Relaxed structures from a DFT study of these cases:
- solid Hf(hmds)2(NMe2)Cl; molecular crystal, hypothetical packing copied from the Zr analogue
- gaseous Hf(hmds)2(NMe2)Cl; hypothetical packing copied from the Zr analogue

They can include metastable forms, forms that only their symmetry keeps from distorting, and reference structures, such as a clean host or a free molecule. Many lattices were held, and may come from another functional.

The crystal (HfSi4C14H42N3Cl), relaxed in rev-vdW-DF2 with the lattice free:
{"group": "P2_1/c", "cell": {"a": 10.145, "b": 28.991, "c": 17.948, "beta": 105.73}, "sites": [["C", "4e", 0.0343, 0.5975, 0.841], ["C", "4e", 0.0597, 0.5975, 0.2869], ["C", "4e", 0.0682, 0.0509, 0.4552], ["C", "4e", 0.0748, 0.567, 0.45], ["C", "4e", 0.0798, 0.705, 0.6331], ["C", "4e", 0.0869, 0.226, 0.6872], ["C", "4e", 0.1523, 0.099, 0.8781], ["C", "4e", 0.1639, 0.6672, 0.0874], ["C", "4e", 0.1734, 0.1682, 0.0878], ["C", "4e", 0.1769, 0.5394, 0.6777], ["C", "4e", 0.1988, 0.7194, 0.4975], ["C", "4e", 0.2044, 0.1936, 0.2938], ["C", "4e", 0.2068, 0.0866, 0.6784], ["C", "4e", 0.2143, 0.2341, 0.5271], ["C", "4e", 0.2812, 0.0296, 0.9998], ["C", "4e", 0.2891, 0.522, 0.9777], ["C", "4e", 0.2916, 0.6672, 0.8209], ["C", "4e", 0.3002, 0.056, 0.2176], ["C", "4e", 0.3261, 0.2104, 0.8266], ["C", "4e", 0.3365, 0.6515, 0.6194], ["C", "4e", 0.3369, 0.0762, 0.4255], ["C", "4e", 0.3386, 0.5806, 0.3998], ["C", "4e", 0.415, 0.0482, 0.8703], ["C", "4e", 0.4157, 0.5273, 0.8179], ["C", "4e", 0.427, 0.6873, 0.0385], ["C", "4e", 0.4381, 0.1953, 0.0539], ["C", "4e", 0.4405, 0.6507, 0.1991], ["C", "4e", 0.4683, 0.1561, 0.6634], ["Cl", "4e", 0.2483, 0.5374, 0.1745], ["Cl", "4e", 0.2483, 0.7077, 0.3141], ["H", "4e", 0.006, 0.6827, 0.5924], ["H", "4e", 0.0183, 0.6273, 0.8006], ["H", "4e", 0.0185, 0.5273, 0.0491], ["H", "4e", 0.0239, 0.2175, 0.7267], ["H", "4e", 0.0253, 0.249, 0.6423], ["H", "4e", 0.0268, 0.0841, 0.429], ["H", "4e", 0.0303, 0.0531, 0.0655], ["H", "4e", 0.0339, 0.7396, 0.6316], ["H", "4e", 0.0432, 0.6117, 0.8997], ["H", "4e", 0.0505, 0.09, 0.2335], ["H", "4e", 0.0618, 0.0977, 0.901], ["H", "4e", 0.068, 0.6042, 0.4618], ["H", "4e", 0.0705, 0.6328, 0.3109], ["H", "4e", 0.0852, 0.1769, 0.1099], ["H", "4e", 0.0864, 0.5249, 0.6359], ["H", "4e", 0.0934, 0.6908, 0.6915], ["H", "4e", 0.0967, 0.6864, 0.0388], ["H", "4e", 0.1025, 0.5992, 0.2365], ["H", "4e", 0.1058, 0.1937, 0.6592], ["H", "4e", 0.1144, 0.0569, 0.5177], ["H", "4e", 0.1159, 0.6675, 0.1358], ["H", "4e", 0.117, 0.2009, 0.3176], ["H", "4e", 0.118, 0.1095, 0.817], ["H", "4e", 0.1227, 0.2196, 0.5401], ["H", "4e", 0.1316, 0.5809, 0.8413], ["H", "4e", 0.1325, 0.5503, 0.504], ["H", "4e", 0.1335, 0.1568, 0.0272], ["H", "4e", 0.1345, 0.6904, 0.4684], ["H", "4e", 0.1404, 0.7487, 0.9791], ["H", "4e", 0.1472, 0.5729, 0.6975], ["H", "4e", 0.1681, 0.631, 0.0691], ["H", "4e", 0.1742, 0.1649, 0.2524], ["H", "4e", 0.1833, 0.247, 0.467], ["H", "4e", 0.1858, 0.0262, 0.0174], ["H", "4e", 0.1959, 0.1028, 0.6209], ["H", "4e", 0.2088, 0.6927, 0.8131], ["H", "4e", 0.2139, 0.0692, 0.1711], ["H", "4e", 0.2145, 0.55, 0.9756], ["H", "4e", 0.2216, 0.126, 0.9101], ["H", "4e", 0.2267, 0.1386, 0.1215], ["H", "4e", 0.2373, 0.1143, 0.7224], ["H", "4e", 0.247, 0.2028, 0.8568], ["H", "4e", 0.2561, 0.5463, 0.6473], ["H", "4e", 0.2578, 0.6394, 0.7774], ["H", "4e", 0.2661, 0.6242, 0.5892], ["H", "4e", 0.2879, 0.2057, 0.5294], ["H", "4e", 0.2893, 0.7201, 0.475], ["H", "4e", 0.2896, 0.1069, 0.3929], ["H", "4e", 0.29, 0.1817, 0.342], ["H", "4e", 0.2904, 0.0613, 0.6878], ["H", "4e", 0.3064, 0.6513, 0.8788], ["H", "4e", 0.3234, 0.5104, 0.0384], ["H", "4e", 0.3322, 0.0833, 0.2613], ["H", "4e", 0.3383, 0.0591, 0.032], ["H", "4e", 0.3395, 0.6164, 0.4208], ["H", "4e", 0.3432, 0.5015, 0.5186], ["H", "4e", 0.355, 0.1774, 0.8048], ["H", "4e", 0.3661, 0.7046, 0.9858], ["H", "4e", 0.3717, 0.1727, 0.6648], ["H", "4e", 0.3728, 0.0859, 0.4872], ["H", "4e", 0.3743, 0.6416, 0.6807], ["H", "4e", 0.3781, 0.5365, 0.962], ["H", "4e", 0.3847, 0.5804, 0.3507], ["H", "4e", 0.3861, 0.0495, 0.1922], ["H", "4e", 0.3898, 0.1837, 0.9941], ["H", "4e", 0.3947, 0.647, 0.248], ["H", "4e", 0.3959, 0.5607, 0.8421], ["H", "4e", 0.4041, 0.5598, 0.4469], ["H", "4e", 0.4043, 0.0632, 0.8125], ["H", "4e", 0.4171, 0.2241, 0.8692], ["H", "4e", 0.4247, 0.6523, 0.5946], ["H", "4e", 0.4279, 0.0669, 0.4063], ["H", "4e", 0.4326, 0.6161, 0.1723], ["H", "4e", 0.4388, 0.6507, 0.0242], ["H", "4e", 0.4499, 0.1586, 0.2781], ["H", "4e", 0.457, 0.1426, 0.6041], ["H", "4e", 0.4654, 0.0144, 0.8719], ["H", "4e", 0.4701, 0.203, 0.4456], ["H", "4e", 0.4768, 0.5058, 0.8654], ["H", "4e", 0.4794, 0.5338, 0.7779], ["H", "4e", 0.4841, 0.0711, 0.9127], ["H", "4e", 0.4854, 0.1259, 0.7029], ["H", "4e", 0.4864, 0.7218, 0.45], ["H", "4e", 0.4933, 0.1656, 0.086], ["Hf", "4e", 0.069, 0.5007, 0.2176], ["Hf", "4e", 0.4277, 0.7466, 0.2751], ["N", "4e", 0.0787, 0.0648, 0.6812], ["N", "4e", 0.1389, 0.0116, 0.3172], ["N", "4e", 0.1477, 0.5016, 0.3352], ["N", "4e", 0.3488, 0.7472, 0.1577], ["N", "4e", 0.3644, 0.2355, 0.1904], ["N", "4e", 0.4183, 0.6887, 0.8149], ["Si", "4e", 0.1571, 0.559, 0.3687], ["Si", "4e", 0.2084, 0.0279, 0.4147], ["Si", "4e", 0.2449, 0.0421, 0.893], ["Si", "4e", 0.2454, 0.7087, 0.6047], ["Si", "4e", 0.2507, 0.2472, 0.247], ["Si", "4e", 0.2526, 0.0011, 0.2601], ["Si", "4e", 0.2964, 0.2175, 0.0939], ["Si", "4e", 0.3432, 0.6909, 0.12]]}

A free molecule (14 C, 1 Cl, 42 H, 1 Hf, 3 N and 4 Si atoms), relaxed in rev-vdW-DF2:
65
pbc="F F F"
H -0.935 0.991 4.141
H -1.953 -0.278 3.394
H -2.593 1.373 3.59
H -1.795 3.174 2.14
H -0.503 2.832 0.948
H -0.127 2.871 2.696
H -0.2 -1.688 3.983
H 1.371 -2.118 4.697
H 0.598 -3.203 3.515
H 2.645 1.042 2.149
H 2.674 0.471 3.834
H 1.16 1.087 3.129
H 3.3 -3.155 1.894
H 3.907 -2.015 3.11
H 3.969 -1.581 1.388
H 1.099 -0.835 -3.076
H 1.903 0.509 -3.914
H 0.159 0.236 -4.136
H 1.964 2.075 0.044
H 3.014 1.661 -1.331
H 2.286 0.367 -0.339
H -0.167 3.293 -3.429
H 1.588 3.301 -3.167
H 0.504 3.892 -1.89
H 1.458 -4.514 1.406
H 0.664 -5.138 -0.056
H -0.308 -4.351 1.214
H -1.46 -3.07 -1.12
H -0.2 -3.152 -2.373
H -0.807 -1.584 -1.863
H 2.692 -1.677 -1.605
H 2.451 -3.405 -1.949
H 3.34 -2.904 -0.495
H -3.981 -0.232 -1.06
H -3.832 0.964 0.25
H -4.744 1.366 -1.211
H -1.832 1.765 -4.191
H -3.579 1.617 -3.903
H -2.532 0.185 -3.764
H -2.504 3.697 -0.338
H -1.804 4.089 -1.926
H -3.55 3.799 -1.77
Cl -2.759 -1.767 1.029
N -1.176 1.145 2.027
N 0.706 -1.304 0.907
N -0.856 0.965 -1.124
C -1.684 0.787 3.349
C -0.885 2.57 1.944
C 0.778 -2.146 3.769
C 2.065 0.504 2.915
C 3.361 -2.088 2.154
C 0.976 0.209 -3.398
C 2.107 1.356 -0.781
C 0.616 3.128 -2.674
C 0.655 -4.316 0.68
C -0.543 -2.589 -1.488
C 2.487 -2.654 -1.142
C -3.846 0.838 -0.845
C -2.589 1.268 -3.566
C -2.557 3.474 -1.416
Si 1.681 -1.256 2.377
Si 0.642 1.381 -1.96
Si 0.853 -2.666 -0.202
Si -2.378 1.624 -1.728
Hf -0.995 -0.221 0.557
